r2SCAN with HSE06 band edges predicts that an interstitial H atom (H_i) in SrZnPF (No. 129) (at the allowed chemical potentials that minimize its formation energy) has an energy of formation for net charge +1 with the electron chemical potential at the VBM of 0.70 eV and an energy of formation for net charge -1 with the electron chemical potential at the VBM of 3.63 eV.
DD-RSH-CAM gives interstitial Li in NaPO3 (P-1) (remark: further charges may be stable) a (+/0) defect level above the top of the valence band of 8.70 eV and a (+/0) defect level below the bottom of the conduction band of 1.73 eV.
HSE06 gives the (110) In2TeS2 surface (No. 109) (outermost layer In, subsurface a half layer of S and Te, from the bulk band edges) an ionization potential (IP) of 6.08 eV.
HSE06 gives a randomly substituted solid solution of Sr2V0.75Fe0.25O4 (No. 139) (remark: One of its two starts of the spins gave no result, and may have been far lower, so its energies are only upper limits) a theoretical VBM–CBM gap of 1.61 eV.
r2SCAN with HSE06 band edges gives Al on the La site (Al_La) in Ruddlesden-Popper SrLa2Al2O7 (No. 139) (at the allowed chemical potentials that minimize its formation energy) an E_form (EF at midgap) of 2.68 eV.
r²SCAN gives the (10-11) NiAs-type PtSb surface (No. 194) (outermost layer a half layer of Pt, subsurface Sb) an electron work function of 4.63 eV.
r²SCAN predicts that Br diffusing interstitially in bixbyite scandium oxide (singly positive) has a 3D migration energy barrier Em of 1.75 eV.
r2SCAN+U+rVV10 gives the (001) surface plane of indium chromium fluoride (In2Cr3F8) (No. 2) (outermost layer In, subsurface F) a local magnetic moment of the topmost Cr atoms of 2.86 Bohr magnetons.